{"formula": "Hf4CrC2Te", "sg": "P-6m2, #187", "xc": "PBEsol+SOC", "density of states within about 0.2 eV of the Fermi energy [states/eV per atom]": 0.398, "max. atomic spin moment m_s [Bohr magnetons]": 2.620, "maximum absolute site-resolved orbital moment m_orb [Bohr magnetons]": 0.062}